First-principles data

At the LAK on r²SCAN geometries level, an O atom (bonded to 1 In, 1 Ga and 1 Zn at 1.84 to 2.13 Å) (the lower in coupling of 2 such) in amorphous InGaZnO4 cooled from the melt at 270 K/ps (defect-free, quenched sample 5) (remark: such values missed their lab check; a learned potential made the glass) shows a quadrupole coupling C_Q of ¹⁷O of 4.66 MHz.